{"formula": "AlGaPSb", "sg": "P3m1", "case": "(11-20) slab, 8.2 Å film", "xc": "PBEsol", "ionization potential [eV]": 5.1}
{"formula": "C4N4Ta3VZr4", "sg": "P3m1", "case": "Bi_Ta, 1 in 6", "xc": "PBEsol", "density of states within about 0.4 eV of the Fermi level [states/eV per atom]": 0.532}
{"formula": "HfN3NbTi", "sg": "Imm2", "case": "(010) slab, 8.7 Å film", "xc": "vdW-DF", "remark": "doubtful: it includes the strain energy of another functional's geometry", "surface energy [J/m2]": 1.3}
{"formula": "Cs2CdS2O6", "sg": "R-3m", "xc": "SevenNet-l3i5+D3(BJ) (machine-learned potential)", "volume [Å³/atom]": 18}